Ca4Se3O [Pm-3m, no. 221] was studied in DFT (PBEsol), where its hole effective mass (harmonic mean over directions) equals 0.561 m_0, its G_VRH equals 39.05 GPa, its Young's modulus (Voigt–Reuss–Hill average) equals 95.53 GPa, its highest Γ-point phonon frequency of the simulation cell equals 256.0 1/cm, its VRH Poisson's ratio equals 0.223 and its polycrystalline longitudinal elastic wave velocity vl equals 5.416 km s⁻¹.
Within DFT-LDA, InGa3Se4 [Cm, no. 8] is found to have a hole effective mass (harmonic mean over directions) of 0.173 m_0.
Within RPBE, KNaLa2Ti4O12 [Imm2, no. 44] (remark: doubtful) is found to have a hole effective mass (harmonic mean over directions) of 1.302 m_0.
Within rSCAN, NaLi3I4 [Pm-3m] (remark: doubtful) is found to have a hole effective mass (harmonic mean over directions) of 0.742 m_0.
A sheet of β-PbO [Pbcm] (2 layers) was studied in DFT-LDA, where its hole effective mass (harmonic mean over directions) equals 1.805 m_0.
YInAl2O6 [R3, no. 146] was studied in DFT (PBE), where its hole effective mass (harmonic mean over directions) equals 1.652 m_0, its G_VRH equals 76.36 GPa, its Young's modulus (Voigt–Reuss–Hill average) equals 199.9 GPa, its highest Γ-point phonon frequency of the simulation cell equals 665.8 1/cm, its alloy formation enthalpy from the R32 parent compounds InAlO3 and YAlO3 equals -7.293 meV atom⁻¹ and its VRH Poisson's ratio equals 0.309.
Within DFT (PBEsol), Mg2Zn3Cd3O8 [Pm, no. 6] is found to have a hole effective mass (harmonic mean over directions) of 0.384 m_0 and an alloy formation enthalpy from the Pm parent compounds MgZn3O4 and MgCd3O4 of 15.99 meV atom⁻¹.
GaAlSe3 [Cm] was studied in DFT (PBEsol), where its hole effective mass (harmonic mean over directions) equals 0.721 m_0.
In9Al2GaSe12 [P31m, no. 157] was studied in rev-vdW-DF2, where its hole effective mass (harmonic mean over directions) equals 0.157 m_0.
Li4CdP2 [R-3m] was studied in r2SCAN meta-GGA, where its hole effective mass (harmonic mean over directions) equals 0.648 m_0.
A nanosheet of CdCl2 [P-4m2, no. 115] (5-layer-thick film) was studied in DFT-LDA, where its hole effective mass (harmonic mean over directions) equals 0.836 m_0.
Within DFT (PBE), HfZrNi2Sn2 [R3m, no. 160] is found to have a hole effective mass (harmonic mean over directions) of 0.626 m_0.
A nanosheet of AlSe [C2/m, no. 12] (3-layer-thick film) was studied in r²SCAN+D3(BJ), where its hole effective mass (harmonic mean over directions) equals 0.895 m_0.
ZnCdHg10Te12 [P1, no. 1] was studied in DFT (PBEsol), where its hole effective mass (harmonic mean over directions) equals 0.518 m_0 and its alloy formation enthalpy from the P1 parent compounds CdHg5Te6 and ZnHg5Te6 equals 0.633 meV atom⁻¹.
Cd6S3TeSe2 [P31m, no. 157] was studied in r2SCAN meta-GGA, where its hole effective mass (harmonic mean over directions) equals 0.302 m_0.
Within DFT (PBE), Gd4Lu3ScO12 [P-1, no. 2] (remark: doubtful) is found to have a hole effective mass (harmonic mean over directions) of 1.141 m_0.
Sn2Si3Ge5C10 [C2, no. 5] was studied in GFN1-xTB (tight binding) (remark: doubtful), where its hole effective mass (harmonic mean over directions) equals 0.863 m_0.
InAlS3 [R32, no. 155] was studied in DFT (PBE), where its hole effective mass (harmonic mean over directions) equals 0.688 m_0, its G_VRH equals 33.58 GPa, its Young's modulus (Voigt–Reuss–Hill average) equals 88.75 GPa, its C11 equals 137.7 GPa, its C12 equals 70.06 GPa and its C13 equals 49.29 GPa.
SnCSi22 [P1, no. 1] was studied in mBJ (remark: doubtful), where its hole effective mass (harmonic mean over directions) equals 0.297 m_0.
Within DFT-LDA, 2H-PbI2 [P-3m1, no. 164] is found to have a hole effective mass (harmonic mean over directions) of 0.612 m_0.
Within PBE+D4, Cd4Se3S [P-43m, no. 215] is found to have a hole effective mass (harmonic mean over directions) of 0.175 m_0, a G_VRH of 14.01 GPa, a Young's modulus (Voigt–Reuss–Hill average) of 38.50 GPa, an alloy formation enthalpy from the F-43m parent compounds CdSe and CdS of 4.157 meV atom⁻¹, a VRH Poisson's ratio of 0.374 and a polycrystalline longitudinal elastic wave velocity vl of 3.625 km s⁻¹.
Within DFT (PBEsol), CdZnCl4 [C2/m, no. 12] (remark: doubtful) is found to have a hole effective mass (harmonic mean over directions) of 1.349 m_0.
Within DFT (PBEsol), CdMg3S3Se [R3m, no. 160] is found to have a hole effective mass (harmonic mean over directions) of 0.559 m_0 and a highest Γ-point phonon frequency of the simulation cell of 334.6 1/cm.
Sn3Si5 [Pm, no. 6] was studied in r2SCAN meta-GGA, where its hole effective mass (harmonic mean over directions) equals 0.141 m_0.